When the fragmentation of surface-bound Al(CH<sub>3</sub>)<sub>3</sub> into surface-bound Al(CH<sub>3</sub>)<sub>2</sub> and CH<sub>3</sub> on aluminum-terminated Al<sub>3</sub>Ti(110) with 17.1 predeposited aluminum atoms per square nanometer (periodic surface cell of 1.4 square nanometres) is calculated with harmonic transition-state theory on RPBE//rev-vdW-DF2 (remark: the surface itself rearranges), the log10 of the reverse reaction rate per site in s⁻¹ at unit coverages and 300 °C is 9.3 and the log10 of the fraction of gas-phase collisions with the surface that lead to reaction at 300 °C is -7.1.

We ran harmonic transition-state theory on r2SCAN+rVV10//rev-vdW-DF2 on the elementary step MoCl<sub>4</sub>(ads) + Si(ads) → MoCl<sub>3</sub>(ads) + SiCl(ads) on the Si-terminated (110) surface of Mo<sub>5</sub>Si<sub>3</sub> (remark: the same calculation in rev-vdW-DF2 missed its lab check on barriers; the barrier may be far too high, as the path may not begin at the reactant's lowest pose; the path may not begin at the reactant's pose) and found that its log10 of the reverse reaction rate per site in s⁻¹ at unit coverages and 300 °C is -6.6.

We ran harmonic transition-state theory on optB88-vdW//rev-vdW-DF2 on the dissociation of adsorbed HCOOH to adsorbed HCO and OH on the Mo(321) surface with CO preadsorbed at a coverage of 9.0 nm⁻² (periodic surface cell of 1.11 square nanometres) (remark: the same calculation in rev-vdW-DF2 missed its lab check on clean surfaces' barriers; the layer rearranges into a higher form than its reference, and a lower one may exist; the layer has a lower arrangement that the search missed; the barrier may be too high, as the path starts above the reactants' lowest state; the search may have missed a lower arrangement of the layer) and found that its log10 of the reverse reaction rate per site in s⁻¹ at unit coverages and 300 °C is -0.4.

When the reaction cyclo[C(CHCH2)CHCHCHCH]* → cyclo[C(CCH2)CHCHCHCH]* + H* on Ni-terminated δ-Ni2Si(100) (axes b < a < c) precovered with 15.3 Si per nm² (periodic surface cell of 1.05 square nanometres) is calculated with harmonic transition-state theory on optB88-vdW//rev-vdW-DF2 (remark: the same calculation in rev-vdW-DF2 missed its lab check on clean surfaces' barriers; the surface itself rearranges; the barrier may be too high, as the path starts above the reactants' lowest state), the log10 of the reverse reaction rate per site in s⁻¹ at unit coverages and 300 °C is 2.6.